Simulation summary

Compound	Symmetry	Case	Method	Remark	Result
ordered Mg0.5Zn0.5Se	P-4m2	Nb at the Mg position, alloy with an ordered atomic arrangement	DD-RSH-CAM	-	spectral width of the emission at T = 300 K (e⁻ capture, initial q = +2) 0.37 eV
ordered In0.25Al0.75P	P-43m	Ni at the Al position, alloy with an ordered atomic arrangement	DD-RSH-CAM	this method missed its lab check on levels	spectral width of the emission at T = 300 K (e⁻ capture, initial q = 0) 0.23 eV
ordered Mg0.75Cd0.25Te	P-43m	C at the Cd position, alloy with an ordered atomic arrangement	DD-RSH-CAM	-	spectral width of the emission at T = 300 K (e⁻ capture, initial q = +1) 0.32 eV
alpha-Ga2O3	R-3c	Ce at the Ga position	HSE06	not checked against measurements	photoluminescence linewidth at 300 K for recombination of a valence-band hole with the defect in charge state 0 0.69 eV
Al4Sb3As	P-43m	Cr on Al's site, an ordered alloy	DD-RSH-CAM	this method missed its lab check on levels	spectral width of the emission at T = 300 K (e⁻ capture, initial q = 0) 0.19 eV
ordered Hf0.5Zr0.5O2	Cmmm	Re at the Hf position	DD-RSH-CAM	-	spectral width of the emission at T = 300 K (e⁻ capture, initial q = +1) 0.75 eV
ordered Mg0.25Zn0.75Se	P-43m	Re at the Zn position, alloy with an ordered atomic arrangement	HSE06	-	spectral width of the emission at T = 300 K (e⁻ capture, initial q = +2) 0.28 eV
AlSb	-	Pd at the Al position	HSE06	-	photoluminescence linewidth at 300 K for recombination of a valence-band hole with the defect in charge state -2 0.20 eV
Al7BN8	Cm	Co at the Al position, ordered alloy, Wyckoff position 4b, coordinated by 4 N at an average distance of 1.90 Å	HSE06	this method missed its lab check on levels	spectral width of the emission at T = 300 K (e⁻ capture, initial q = 0) 0.60 eV
CdTe	-	Pb at the Cd position	HSE06	-	spectral width of the emission at T = 300 K (e⁻ capture, initial q = +1) 0.28 eV
Zn2SnO4	P4122	Ti interstitial	DD-RSH-CAM	a lower state may be missing; the guest may have taken a host atom's site; this method missed its lab check on levels	photoluminescence linewidth at 300 K for recombination of a valence-band hole with the defect in charge state +3 0.73 eV